Simulation summary

- amorphous oxide with a metal composition of In:Ga:Zn = 4:1:1, Zn atom (bonded to 4 O at 1.86 to 2.04 Å), defect-free, melt-quenched sample 6: r2SCAN with semicore states (remark: such values missed their lab check; a learned potential made the glass) ⁶⁷Zn NMR quadrupolar coupling parameter C_Q -27.4 MHz
- amorphous InZnO_x (In/Zn = 1/2), Zn atom (bonded to 3 O at 1.91 to 1.93 Å), defect-free, melt-quenched sample 4: r2SCAN with semicore states (remark: such values missed their lab check; a learned potential made the glass) ⁶⁷Zn NMR quadrupolar coupling parameter C_Q 47.5 MHz
- amorphous In-Ga-Zn oxide (In:Ga:Zn = 2:1:3), Zn atom (bonded to 4 O; 3.45 Å from the defect) at an O vacancy (charge +2; the missing O was bonded to 2 In and 2 Zn; nearest metals In at 2.4 Å, In at 2.4 Å, Zn at 2.6 Å, Zn at 3.4 Å and Zn at 3.5 Å): DFT-r2SCAN (remark: such values missed their lab check; a learned potential made the glass) ⁶⁷Zn NMR quadrupolar coupling parameter C_Q 28.1 MHz, ηQ 0.83
- amorphous In-Zn oxide (In:Zn = 1:3), Zn atom (bonded to 4 O; 2.70 Å from the defect) at interstitial H (charge -1; as a hydroxyl; nearest metals Zn at 2.3 Å, Zn at 2.5 Å, Zn at 2.7 Å, In at 2.7 Å and In at 2.7 Å): HSE06 on r2SCAN geometries (remark: such values missed their lab check; a learned potential made the glass; it may ionize in a larger cell; metals trap two of the electrons, and in HSE06 such forms are almost never as stable as charge +1) ⁶⁷Zn NMR quadrupolar coupling parameter C_Q 24.3 MHz
- amorphous oxide with a metal composition of In:Ga:Zn = 5:1:6, Zn atom (bonded to 3 O; to 4 O without the defect; 2.68 Å from the defect) at an O vacancy (charge 0; the missing O was bonded to 1 In and 3 Zn; nearest metals In at 1.8 Å, Zn at 1.9 Å, Zn at 2.1 Å, Zn at 2.7 Å and Zn at 3.7 Å): HSE06 on r2SCAN geometries (remark: such values missed their lab check; a learned potential made the glass) ⁶⁷Zn NMR quadrupolar coupling parameter C_Q 55.5 MHz
- amorphous In-Ga-Zn oxide (In:Ga:Zn = 1:3:6), Zn atom (bonded to 4 O; 2.65 Å from the defect) at interstitial H (charge -1; as a hydroxyl; nearest metals Zn at 2.6 Å, Zn at 2.7 Å, Zn at 2.9 Å, Ga at 3.0 Å and In at 3.2 Å): LAK on r2SCAN geometries (remark: such values missed their lab check; a learned potential made the glass; it may ionize in a larger cell; metals trap two of the electrons, and in HSE06 such forms are almost never as stable as charge +1; the sign means little, as η is near 1) ⁶⁷Zn NMR quadrupolar coupling parameter C_Q 10.8 MHz
- amorphous GaZnO_x (Ga/Zn = 1/2), Zn atom (bonded to 3 O; to 4 O without the defect; 1.54 Å from the defect) at an O vacancy (charge 0; the missing O was bonded to 2 Ga and 2 Zn; nearest metals Ga at 1.5 Å, Zn at 1.5 Å, Ga at 1.9 Å, Zn at 2.9 Å and Ga at 3.5 Å): DFT-r2SCAN (remark: such values missed their lab check; a learned potential made the glass) ⁶⁷Zn NMR quadrupolar coupling parameter C_Q -11.4 MHz, ηQ 0.74
- amorphous In-Ga-Zn oxide (In:Ga:Zn = 5:1:3), Zn atom (bonded to 4 O at 1.92 to 2.04 Å) (the highest in coupling of 3 such), defect-free, quenched sample 5: r2SCAN with semicore states (remark: such values missed their lab check; a learned potential made the glass) ⁶⁷Zn NMR quadrupolar coupling parameter C_Q 33.8 MHz
- amorphous GaZnO_x (Ga/Zn = 1/5), Zn atom (bonded to 4 O; 3.07 Å from the defect) at interstitial H (charge -1; as a hydroxyl; nearest metals Ga at 2.2 Å, Ga at 2.5 Å, Zn at 2.6 Å, Zn at 2.6 Å and Zn at 2.9 Å): LAK on r2SCAN geometries (remark: such values missed their lab check; a learned potential made the glass; it may ionize in a larger cell; metals trap two of the electrons, and in HSE06 such forms are almost never as stable as charge +1) ⁶⁷Zn NMR quadrupolar coupling parameter C_Q 33.9 MHz
- amorphous oxide with a metal composition of In:Ga:Zn = 2:3:1, Zn atom (bonded to 4 O; to 3 O without the defect; 2.90 Å from the defect) at interstitial H (charge -1; as H on metal; nearest metals In at 1.7 Å, Zn at 2.7 Å, Zn at 2.9 Å, Ga at 3.3 Å and Ga at 3.8 Å): DFT-r2SCAN (remark: such values missed their lab check; a learned potential made the glass; usually not the lowest form at this charge; includes a lasting rearrangement of the glass) ⁶⁷Zn NMR quadrupolar coupling parameter C_Q 31.8 MHz, ηQ 0.77
- amorphous InGaZnO4, Zn atom (bonded to 4 O; 2.47 Å from the defect) at interstitial H (charge -1; as H on metal; nearest metals Zn at 1.6 Å, In at 1.9 Å, Zn at 2.5 Å, Ga at 3.5 Å and Ga at 3.5 Å): HSE06 on r2SCAN geometries (remark: such values missed their lab check; a learned potential made the glass; usually not the lowest form at this charge) ⁶⁷Zn NMR quadrupolar coupling parameter C_Q 22.1 MHz
- amorphous GaZnO_x (Ga/Zn = 1/1), Zn atom (bonded to 4 O; 3.66 Å from the defect) at an O vacancy holding one H (charge +1; as H on metal; the missing O was bonded to 1 Ga and 3 Zn; nearest metals Ga at 1.9 Å, Zn at 2.1 Å, Zn at 2.7 Å, Ga at 2.8 Å and Zn at 3.1 Å): HSE06 on r2SCAN geometries (remark: such values missed their lab check; a learned potential made the glass; the sign means little, as η is near 1) ⁶⁷Zn NMR quadrupolar coupling parameter C_Q 15.2 MHz
- amorphous oxide with a metal composition of In:Ga:Zn = 1:3:2, Zn atom (bonded to 4 O and 1 H; to 5 O without the defect; 2.11 Å from the defect) at an O vacancy with one H 2.5 Å away (charge -1; as H on metal; the missing O was bonded to 2 In, 1 Ga and 1 Zn; the metals nearest to the vacant site are In at 1.8 Å, In at 1.9 Å, Ga at 2.3 Å, Zn at 2.5 Å and Zn at 3.7 Å): LAK on r2SCAN geometries (remark: such values missed their lab check; a learned potential made the glass; metals trap two of the electrons, and in HSE06 such forms are almost never as stable as charge +1) ⁶⁷Zn NMR quadrupolar coupling parameter C_Q 11.9 MHz
- amorphous In-Zn oxide (In:Zn = 1:1), Zn atom (bonded to 4 O; 3.60 Å from the defect) at interstitial H (charge +1; as a hydroxyl; nearest metals Zn at 2.3 Å, Zn at 2.3 Å, Zn at 2.6 Å, Zn at 2.9 Å and In at 3.0 Å): DFT-r2SCAN (remark: such values missed their lab check; a learned potential made the glass) ⁶⁷Zn NMR quadrupolar coupling parameter C_Q 26.5 MHz, ηQ 0.74
- amorphous oxide with a metal composition of In:Ga:Zn = 1:1:4, Zn atom (bonded to 5 O; to 4 O without the defect; 2.49 Å from the defect) at interstitial H (charge -1; as a hydroxyl; nearest metals Zn at 2.3 Å, Zn at 2.5 Å, Zn at 2.5 Å, Zn at 2.6 Å and Ga at 2.9 Å): DFT-r2SCAN (remark: such values missed their lab check; a learned potential made the glass; it may ionize in a larger cell; metals trap two of the electrons, and in HSE06 such forms are almost never as stable as charge +1; includes a lasting rearrangement of the glass) ⁶⁷Zn NMR quadrupolar coupling parameter C_Q 17.7 MHz, ηQ 0.86
- amorphous In-Ga-Zn oxide (In:Ga:Zn = 2:1:2), Zn atom (bonded to 4 O; 3.83 Å from the defect) at interstitial H (charge +1; as a hydroxyl; nearest metals Zn at 2.5 Å, Ga at 2.5 Å, Zn at 2.5 Å, In at 2.7 Å and In at 2.7 Å): HSE06 on r2SCAN geometries (remark: such values missed their lab check; a learned potential made the glass; includes a lasting rearrangement of the glass) ⁶⁷Zn NMR quadrupolar coupling parameter C_Q -20.9 MHz
- amorphous In-Zn oxide (In:Zn = 1:5), Zn atom (bonded to 4 O at 1.92 to 2.44 Å), defect-free, quenched sample 3: r2SCAN with semicore states (remark: such values missed their lab check; a learned potential made the glass) ⁶⁷Zn NMR quadrupolar coupling parameter C_Q 43.2 MHz
- amorphous oxide with a metal composition of In:Ga:Zn = 1:4:1, Zn atom (bonded to 4 O; 2.21 Å from the defect) at an O vacancy holding one H (charge +1; as H on metal; the missing O was bonded to 1 In, 1 Ga and 1 Zn; nearest metals Ga at 1.9 Å, In at 2.1 Å, Zn at 2.2 Å, Ga at 3.5 Å and Zn at 3.6 Å): HSE06 on r2SCAN geometries (remark: such values missed their lab check; a learned potential made the glass) ⁶⁷Zn NMR quadrupolar coupling parameter C_Q 27.6 MHz
- amorphous InZnO_x (In/Zn = 2/1), Zn atom (bonded to 4 O; to 5 O without the defect; 2.35 Å from the defect) at an O vacancy holding two H (charge 0; as two H on metals; the missing O was bonded to 1 In and 2 Zn; nearest metals Zn at 2.0 Å, In at 2.1 Å, Zn at 2.3 Å, In at 3.4 Å and In at 3.4 Å): LAK on r2SCAN geometries (remark: such values missed their lab check; a learned potential made the glass) ⁶⁷Zn NMR quadrupolar coupling parameter C_Q 36.5 MHz
- amorphous GaZnO_x (Ga/Zn = 5/1), Zn atom (bonded to 4 O; to 5 O without the defect; 3.85 Å from the defect) at an O vacancy holding two H (charge +2; as one H on metal and a hydroxyl; the missing O was bonded to 3 Ga; nearest metals Ga at 1.6 Å, Ga at 2.6 Å, Ga at 3.0 Å, Ga at 3.3 Å and Ga at 3.3 Å): DFT-r2SCAN (remark: such values missed their lab check; a learned potential made the glass) ⁶⁷Zn NMR quadrupolar coupling parameter C_Q -11.5 MHz, ηQ 0.79
- amorphous InZnO_x (In/Zn = 5/1), Zn atom (bonded to 4 O at 1.89 to 2.09 Å), defect-free, melt-quenched sample 6: LAK on r2SCAN geometries (remark: such values missed their lab check; a learned potential made the glass) ⁶⁷Zn NMR quadrupolar coupling parameter C_Q -18.6 MHz
- amorphous oxide with a metal composition of In:Ga:Zn = 1:2:1, Zn atom (bonded to 5 O; 3.41 Å from the defect) at an O vacancy (charge +2; the missing O was bonded to 1 In, 1 Ga and 1 Zn; nearest metals Ga at 1.9 Å, Zn at 2.1 Å, In at 3.0 Å, In at 3.1 Å and In at 3.4 Å): DFT-r2SCAN (remark: such values missed their lab check; a learned potential made the glass; the structure isn't a minimum in HSE06; includes a lasting rearrangement of the glass) ⁶⁷Zn NMR quadrupolar coupling parameter C_Q -11.2 MHz, ηQ 0.65